{"formula": "SiO2 (amorphous, surface OH: 4.1 nm⁻²)", "case": "band of the O-H stretch of OH bonded to Hf (the higher in wavenumber of 2 such; one mode per cell) at the reacting site after the step O-H* + O-Hf(OH)3* → (O)2Hf(OH)2* + H2O (earlier: HfCl4 binds at O-H and loses Cl as HCl, then H2O replaces the grafted group's Cl with OH, releasing HCl (three times)), 1.5 nm² supercell", "xc": "rev-vdW-DF2", "remark": "one small patch, and a learned potential made the glass; the product may have lower forms", "mean length of the bonds involved in the stretch [Å]": 0.964}
{"formula": "InGaZnO4 (amorphous, surface OH: 6.9 nm⁻²)", "case": "band of the W-F stretch of F bonded to W (mixed with the W-O stretch of OH bonded to Ga and W; skeletal bend at W bonded to five F and two O; the 3rd highest in wavenumber of 3 such; one mode per cell) at the reacting site before the step O-WF5* + H2O → O-WF4(OH)* + HF (earlier: WF6 binds at O-H and loses F as HF), 1.2 nm² supercell", "xc": "rev-vdW-DF2", "remark": "one small patch, and a learned potential made the glass", "mean length of the bonds involved in the stretch [Å]": 1.932}
{"formula": "β-Si3N4(0001) surface terminated with 6.0 NH2 and 6.0 NH per nm²", "case": "band of the Si-N stretch of NH2 bonded to Si (mixed with the motion of the slab's own bonds; the lower in wavenumber of 2 such; one mode per cell) at the reacting site after the step Ru(dmbd)(CO)3 → Ru(dmbd)(CO)2* + CO (dmbd = 2,3-dimethylbutadiene), 1.5 nm² supercell", "xc": "rev-vdW-DF2", "remark": "the product may have lower forms", "mean length of the bonds involved in the stretch [Å]": 1.763}